* monoclinic HfO₂ (space group P2₁/c, #14), W_{Hf}-Sc_{Hf} complex, charge 0, spin 1/2, about C1 symmetry, nucleus: W with 7 O at 1.90 to 2.22 Å, part of the defect and with the most spin: PBEsol on HSE06 geometries (remark: transition-metal guests' couplings missed their lab check; much of the isotropic part may be the PAW potential's error; the PAW potential made test molecules' isotropic parts too large; the orbital term is left out, and may be large; the isotropic part lacks core polarization) A_iso(¹⁸³W) -107 MHz
* aqueous reduction reaction [Cu(C₃H₆NO₂)(H₂O)₄]⁺ + e⁻ ⟶ [Cu(C₃H₆NO₂)(H₂O)] + 3 H₂O, ligand, in any protonation state: β-alaninate: ωB97M-V/C-PCM//B3LYP-D4 with no outer waters and a literature proton hydration energy (remark: the same calculation in ωB97M-V/SMD missed its lab check) standard redox potential (vs. SHE) 0.30 V
* half-monolayer (2×1)-O structure on W(110), with O in threefold-coordinated hollows, after adsorbing F at an areal density of 14.2 × 10¹⁴ cm⁻², surface unit cell of 1.13 nm²: r2SCAN+rVV10 (remark: a rebuilt layer, which a real surface needn't reach) mean Bader charge per added fluorine atom bonded to 1 W -0.59 e, average F–W distance for added F with 1 bonded W neighbours 1.845 Å
* HfOF₂ (amorphous), reaction Hf* + 4 F* + Ga(NMe2)3(g) → Hf vacancy + HfF3(NMe2)(g) + GaF(NMe2)2(g) at a top Hf atom (originally bonded to 6 F), surface unit cell of 1.39 nm²: rev-vdW-DF2//r2SCAN+rVV10 (remark: r2SCAN+rVV10 missed its lab check on which materials etch; one site of one small amorphous model) net reaction energy per atom removed 2.62 eV